{"formula": "low-density amorphous InGaZnO₄ (4.75 g/cm³)", "case": "O atom (bonded to 2 Ga and 1 Zn at 1.83 to 1.91 Å), pristine structure from quench run 7", "xc": "HSE06 on r²SCAN geometries", "remark": "such values missed their lab check; a learned potential made the glass", "quadrupole coupling C_Q of ¹⁷O [MHz]": 5.00}